First-principles data

| Formula | Method | Remark | Result |
|---|---|---|---|
| Ta2O5–Bi2O3 glass (61 mol% Ta2O5, 39 mol% Bi2O3) | r²SCAN+rVV10 | a learned potential made the glass; this method failed its lab check; its conductivities tend to be low | thermal conductivity at 100 K from Allen-Feldman theory 0.313 W/(m·K); thermal conductivity at 150 K from Allen-Feldman theory 0.420 W/(m·K); thermal conductivity at 200 K from Allen-Feldman theory 0.500 W/(m·K); thermal conductivity at 250 K from Allen-Feldman theory 0.560 W/(m·K); thermal conductivity at 400 K from Allen-Feldman theory 0.659 W/(m·K); thermal conductivity at 500 K from Allen-Feldman theory 0.690 W/(m·K) |
| amorphous Al61Hf18Si14Zr7 oxide | r²SCAN+rVV10 | a learned potential made the glass; this method failed its lab check; its conductivities tend to be low | thermal conductivity at 600 K from Allen-Feldman theory 1.30 W/(m·K) |
| Ga5Ge20Se75 glass (at.%) | r²SCAN+rVV10 | a learned potential made the glass; this method failed its lab check; its conductivities tend to be low | thermal conductivity at 600 K from Allen-Feldman theory 0.145 W/(m·K) |
| In11Ge44Te18Se27 glass (at.%) | r²SCAN+rVV10 | a learned potential made the glass; this method failed its lab check; its conductivities tend to be low | thermal conductivity at 100 K from Allen-Feldman theory 0.175 W/(m·K); thermal conductivity at 150 K from Allen-Feldman theory 0.186 W/(m·K); thermal conductivity at 200 K from Allen-Feldman theory 0.191 W/(m·K); thermal conductivity at 250 K from Allen-Feldman theory 0.193 W/(m·K); thermal conductivity at 400 K from Allen-Feldman theory 0.196 W/(m·K); thermal conductivity at 500 K from Allen-Feldman theory 0.196 W/(m·K) |
| Si0.64Mg0.36O0.46N0.79 glass | r²SCAN+rVV10 | a learned potential made the glass; this method failed its lab check; its conductivities tend to be low | thermal conductivity at 600 K from Allen-Feldman theory 1.48 W/(m·K) |
| Sn13As16Se71 glass (at.%) | r²SCAN+rVV10 | a learned potential made the glass; this method failed its lab check; its conductivities tend to be low | thermal conductivity at 100 K from Allen-Feldman theory 0.132 W/(m·K); thermal conductivity at 150 K from Allen-Feldman theory 0.140 W/(m·K); thermal conductivity at 200 K from Allen-Feldman theory 0.143 W/(m·K); thermal conductivity at 250 K from Allen-Feldman theory 0.145 W/(m·K); thermal conductivity at 400 K from Allen-Feldman theory 0.147 W/(m·K); thermal conductivity at 500 K from Allen-Feldman theory 0.147 W/(m·K) |
| amorphous Al92Hf8 oxynitride with 50% N | r²SCAN+rVV10 | a learned potential made the glass; this method failed its lab check; its conductivities tend to be low | thermal conductivity at 600 K from Allen-Feldman theory 1.62 W/(m·K) |
| Ga26Ge20Se54 glass (at.%) | r²SCAN+rVV10 | a learned potential made the glass; this method failed its lab check; its conductivities tend to be low | thermal conductivity at 600 K from Allen-Feldman theory 0.232 W/(m·K) |
| Hf0.51Al0.49O1.41N0.23 glass | r²SCAN+rVV10 | a learned potential made the glass; this method failed its lab check; its conductivities tend to be low | thermal conductivity at 100 K from Allen-Feldman theory 0.368 W/(m·K); thermal conductivity at 150 K from Allen-Feldman theory 0.547 W/(m·K); thermal conductivity at 200 K from Allen-Feldman theory 0.694 W/(m·K); thermal conductivity at 250 K from Allen-Feldman theory 0.806 W/(m·K); thermal conductivity at 400 K from Allen-Feldman theory 0.998 W/(m·K); thermal conductivity at 500 K from Allen-Feldman theory 1.06 W/(m·K) |
| Al2O3–Y2O3–SrO glass (47.4 mol% Al2O3, 28.1 mol% Y2O3, 24.6 mol% SrO) | r²SCAN+rVV10 | a learned potential made the glass; this method failed its lab check; its conductivities tend to be low | thermal conductivity at 600 K from Allen-Feldman theory 1.00 W/(m·K) |
| SnO2-ZnO glass (molar ratio 51:49) | r²SCAN+rVV10 | a learned potential made the glass; this method failed its lab check; its conductivities tend to be low | thermal conductivity at 100 K from Allen-Feldman theory 0.457 W/(m·K); thermal conductivity at 150 K from Allen-Feldman theory 0.602 W/(m·K); thermal conductivity at 200 K from Allen-Feldman theory 0.700 W/(m·K); thermal conductivity at 250 K from Allen-Feldman theory 0.768 W/(m·K); thermal conductivity at 400 K from Allen-Feldman theory 0.872 W/(m·K); thermal conductivity at 500 K from Allen-Feldman theory 0.904 W/(m·K) |
| Si0.87Mg0.13O0.48N0.93 glass | r²SCAN+rVV10 | a learned potential made the glass; this method failed its lab check; its conductivities tend to be low | thermal conductivity at 600 K from Allen-Feldman theory 1.56 W/(m·K) |
| HfO2–ZrO2–TiO2 glass (55 mol% HfO2, 26 mol% ZrO2, 19 mol% TiO2) | r²SCAN+rVV10 | a learned potential made the glass; this method failed its lab check; its conductivities tend to be low | thermal conductivity at 600 K from Allen-Feldman theory 1.07 W/(m·K) |
| ZrO2–SiO2 glass (64 mol% ZrO2, 36 mol% SiO2) | r²SCAN+rVV10 | a learned potential made the glass; this method failed its lab check; its conductivities tend to be low | thermal conductivity at 100 K from Allen-Feldman theory 0.414 W/(m·K); thermal conductivity at 150 K from Allen-Feldman theory 0.579 W/(m·K); thermal conductivity at 200 K from Allen-Feldman theory 0.695 W/(m·K); thermal conductivity at 250 K from Allen-Feldman theory 0.779 W/(m·K); thermal conductivity at 400 K from Allen-Feldman theory 0.918 W/(m·K); thermal conductivity at 500 K from Allen-Feldman theory 0.963 W/(m·K) |
| amorphous As50Sb14Se36 | r²SCAN+rVV10 | a learned potential made the glass; this method failed its lab check; its conductivities tend to be low | thermal conductivity at 100 K from Allen-Feldman theory 0.132 W/(m·K); thermal conductivity at 150 K from Allen-Feldman theory 0.139 W/(m·K); thermal conductivity at 200 K from Allen-Feldman theory 0.143 W/(m·K); thermal conductivity at 250 K from Allen-Feldman theory 0.144 W/(m·K); thermal conductivity at 400 K from Allen-Feldman theory 0.146 W/(m·K); thermal conductivity at 500 K from Allen-Feldman theory 0.146 W/(m·K) |
| Ge23As29Se24S24 glass (at.%) | r²SCAN+rVV10 | a learned potential made the glass; this method failed its lab check; its conductivities tend to be low | thermal conductivity at 600 K from Allen-Feldman theory 0.171 W/(m·K) |
| amorphous Nb35Ta7Te58 oxide | r²SCAN+rVV10 | a learned potential made the glass; this method failed its lab check; its conductivities tend to be low | thermal conductivity at 100 K from Allen-Feldman theory 0.329 W/(m·K); thermal conductivity at 150 K from Allen-Feldman theory 0.439 W/(m·K); thermal conductivity at 200 K from Allen-Feldman theory 0.515 W/(m·K); thermal conductivity at 250 K from Allen-Feldman theory 0.570 W/(m·K); thermal conductivity at 400 K from Allen-Feldman theory 0.661 W/(m·K); thermal conductivity at 500 K from Allen-Feldman theory 0.691 W/(m·K) |
| amorphous Si45Y35B20 oxide | r²SCAN+rVV10 | a learned potential made the glass; this method failed its lab check; its conductivities tend to be low | thermal conductivity at 100 K from Allen-Feldman theory 0.396 W/(m·K); thermal conductivity at 150 K from Allen-Feldman theory 0.527 W/(m·K); thermal conductivity at 200 K from Allen-Feldman theory 0.613 W/(m·K); thermal conductivity at 250 K from Allen-Feldman theory 0.674 W/(m·K); thermal conductivity at 400 K from Allen-Feldman theory 0.778 W/(m·K); thermal conductivity at 500 K from Allen-Feldman theory 0.815 W/(m·K) |
| amorphous Si56Ca44 oxynitride with 31% N | r²SCAN+rVV10 | a learned potential made the glass; this method failed its lab check; its conductivities tend to be low | thermal conductivity at 600 K from Allen-Feldman theory 1.06 W/(m·K) |
| ZnO–SiO2–In2O3 glass (78.7 mol% ZnO, 14.9 mol% SiO2, 6.4 mol% In2O3) | r²SCAN+rVV10 | a learned potential made the glass; this method failed its lab check; its conductivities tend to be low | thermal conductivity at 100 K from Allen-Feldman theory 0.439 W/(m·K); thermal conductivity at 150 K from Allen-Feldman theory 0.555 W/(m·K); thermal conductivity at 200 K from Allen-Feldman theory 0.629 W/(m·K); thermal conductivity at 250 K from Allen-Feldman theory 0.679 W/(m·K); thermal conductivity at 400 K from Allen-Feldman theory 0.755 W/(m·K); thermal conductivity at 500 K from Allen-Feldman theory 0.778 W/(m·K) |
| SnO2–In2O3–ZnO–WO3 glass (51.5 mol% SnO2, 17 mol% In2O3, 19.9 mol% ZnO, 11.7 mol% WO3) | r²SCAN+rVV10 | a learned potential made the glass; this method failed its lab check; its conductivities tend to be low | thermal conductivity at 600 K from Allen-Feldman theory 0.844 W/(m·K) |
| amorphous C40Si31H29 at 1.736 g/cm³ | r²SCAN+rVV10 | a learned potential made the glass; this method failed its lab check; its conductivities tend to be low | thermal conductivity at 100 K from Allen-Feldman theory 0.253 W/(m·K); thermal conductivity at 150 K from Allen-Feldman theory 0.375 W/(m·K); thermal conductivity at 200 K from Allen-Feldman theory 0.466 W/(m·K); thermal conductivity at 250 K from Allen-Feldman theory 0.531 W/(m·K); thermal conductivity at 400 K from Allen-Feldman theory 0.641 W/(m·K); thermal conductivity at 500 K from Allen-Feldman theory 0.677 W/(m·K) |
| amorphous Zr61Hf39 oxide | r²SCAN+rVV10 | a learned potential made the glass; this method failed its lab check; its conductivities tend to be low | thermal conductivity at 600 K from Allen-Feldman theory 1.09 W/(m·K) |
| Si0.42Al0.23Ba0.23Sr0.12O0.7N0.55 glass | r²SCAN+rVV10 | a learned potential made the glass; this method failed its lab check; its conductivities tend to be low | thermal conductivity at 100 K from Allen-Feldman theory 0.321 W/(m·K); thermal conductivity at 150 K from Allen-Feldman theory 0.442 W/(m·K); thermal conductivity at 200 K from Allen-Feldman theory 0.529 W/(m·K); thermal conductivity at 250 K from Allen-Feldman theory 0.592 W/(m·K); thermal conductivity at 400 K from Allen-Feldman theory 0.701 W/(m·K); thermal conductivity at 500 K from Allen-Feldman theory 0.738 W/(m·K) |
| As36Se64 glass (at.%) | r²SCAN+rVV10 | a learned potential made the glass; this method failed its lab check; its conductivities tend to be low | thermal conductivity at 100 K from Allen-Feldman theory 0.134 W/(m·K); thermal conductivity at 150 K from Allen-Feldman theory 0.143 W/(m·K); thermal conductivity at 200 K from Allen-Feldman theory 0.147 W/(m·K); thermal conductivity at 250 K from Allen-Feldman theory 0.149 W/(m·K); thermal conductivity at 400 K from Allen-Feldman theory 0.151 W/(m·K); thermal conductivity at 500 K from Allen-Feldman theory 0.152 W/(m·K) |
| HfO2–Al2O3–ZrO2 glass (46.4 mol% HfO2, 19 mol% Al2O3, 34.5 mol% ZrO2) | r²SCAN+rVV10 | a learned potential made the glass; this method failed its lab check; its conductivities tend to be low | thermal conductivity at 600 K from Allen-Feldman theory 1.12 W/(m·K) |
| amorphous As25Ge7Sb6Te62 | r²SCAN+rVV10 | a learned potential made the glass; this method failed its lab check; its conductivities tend to be low | thermal conductivity at 600 K from Allen-Feldman theory 0.136 W/(m·K) |
| ZnO–SnO2–Ga2O3 glass (65.6 mol% ZnO, 31.8 mol% SnO2, 2.6 mol% Ga2O3) | r²SCAN+rVV10 | a learned potential made the glass; this method failed its lab check; its conductivities tend to be low | thermal conductivity at 600 K from Allen-Feldman theory 0.927 W/(m·K) |
| amorphous Sn65Zn22W13 oxide | r²SCAN+rVV10 | a learned potential made the glass; this method failed its lab check; its conductivities tend to be low | thermal conductivity at 100 K from Allen-Feldman theory 0.408 W/(m·K); thermal conductivity at 150 K from Allen-Feldman theory 0.541 W/(m·K); thermal conductivity at 200 K from Allen-Feldman theory 0.633 W/(m·K); thermal conductivity at 250 K from Allen-Feldman theory 0.697 W/(m·K); thermal conductivity at 400 K from Allen-Feldman theory 0.799 W/(m·K); thermal conductivity at 500 K from Allen-Feldman theory 0.830 W/(m·K) |
| HfO2-TeO2 glass (molar ratio 91:9) | r²SCAN+rVV10 | a learned potential made the glass; this method failed its lab check; its conductivities tend to be low | thermal conductivity at 100 K from Allen-Feldman theory 0.392 W/(m·K); thermal conductivity at 150 K from Allen-Feldman theory 0.538 W/(m·K); thermal conductivity at 200 K from Allen-Feldman theory 0.651 W/(m·K); thermal conductivity at 250 K from Allen-Feldman theory 0.735 W/(m·K); thermal conductivity at 400 K from Allen-Feldman theory 0.872 W/(m·K); thermal conductivity at 500 K from Allen-Feldman theory 0.914 W/(m·K) |
| B20C38H24N18 glass (ρ = 3.118 g/cm³) | r²SCAN+rVV10 | a learned potential made the glass; the glass is under strong stress; this method failed its lab check; its conductivities tend to be low | thermal conductivity at 600 K from Allen-Feldman theory 3.08 W/(m·K) |
| TiO2–Nb2O5–Ta2O5 glass (80.2 mol% TiO2, 16.2 mol% Nb2O5, 3.6 mol% Ta2O5) | r²SCAN+rVV10 | a learned potential made the glass; this method failed its lab check; its conductivities tend to be low | thermal conductivity at 100 K from Allen-Feldman theory 0.469 W/(m·K); thermal conductivity at 150 K from Allen-Feldman theory 0.671 W/(m·K); thermal conductivity at 200 K from Allen-Feldman theory 0.818 W/(m·K); thermal conductivity at 250 K from Allen-Feldman theory 0.925 W/(m·K); thermal conductivity at 400 K from Allen-Feldman theory 1.10 W/(m·K); thermal conductivity at 500 K from Allen-Feldman theory 1.16 W/(m·K) |